When the (010) surface of In3AlGaN2As3 (Cm) (5.8 Å film) is calculated with PBE, the calculated bandgap is 0.59 eV.

We ran LDA on a (110)-oriented surface of Si (C2/m, No. 12) (hydrogen-terminated film, 6.5 Å thick) and found that its IP is 5.17 eV.

When Pd3Ir2PtGe3 (Pm, No. 6) is calculated with PBEsol, the average distance from Pt to its 4 nearest neighbors is 2.684 Å and the average distance from Ir to its 4 nearest neighbors is 2.447 Å.

We ran PW91 on a (101)-oriented surface of CuO (P42/mmc, No. 131) (film thickness 5.1 Å) and found that its near-Fermi-level density of states (DOS, window half-width ≈ 0.2 eV) is 0.723 states/eV per atom.